Simulation summary

formula; space group; case; method; remark; result
Pb2AcIBrF5; #5; (010) slab; r2SCAN+rVV10; -; surface energy γ 0.15 J m⁻²
PdIn7V7O28(SO4); #1; -; PBEsol; -; "modulus of rigidity 40 GPa; Young's modulus E 102 GPa"
CsKCuPO4; P212121; -; r2SCAN; -; enthalpy of formation -2.02 eV/atom
Be4ZrN4; #15; -; HSE06; -; calculated band-gap energy 3.60 eV
Ba5Ge5N2; #44; -; r2SCAN+rVV10; -; enthalpy of formation -0.61 eV/atom
dinitrogen trioxide (N2O3); #113; -; evGW0; -; calculated band-gap energy 7.64 eV
Ir2AsP3; #4; -; r2SCAN+rVV10; -; enthalpy of formation -0.72 eV/atom
KBa3BiZn2Ge3O14; #4; -; HSE06; -; calculated band-gap energy 2.88 eV
Zn17Ti15N32; #1; (1-10) slab; r2SCAN; -; surface energy γ 1.53 J m⁻²
CaPtSiO5; #15; -; r2SCAN; -; volume per atom 11.7 Å³/atom
Y3Hf2N5; R-3m; -; r2SCAN; -; "density ρ 8.73 g cm⁻³; E_hull (compound itself excluded from the hull) 8 meV atom⁻¹; E_coh 6.87 eV/atom; electronic density of states at the Fermi level N(E_F) 0.20 per eV per atom"
LiCuSb2S4; Pm; -; HSE06; -; calculated band-gap energy 1.27 eV
Tl(IO3)(SeO4); #1; -; r2SCAN+rVV10; -; calculated band-gap energy 2.82 eV
Sr5ZnSn2N2; #123; (001) slab; r2SCAN; on the Sr2N side of (001), N next to Sr, H to N and Sr; "r²SCAN barrier height ΔE‡ for dissociating adsorbed NH3 0.08 eV; transition-state energy E_TS for dissociative adsorption of NH3 (r²SCAN) -0.54 eV"
Ta3C2; #164; -; r2SCAN; -; enthalpy of formation -0.61 eV/atom
HfMo6S14Cl12; #12; -; r2SCAN+D4; -; E_hull (compound itself excluded from the hull) -5 meV atom⁻¹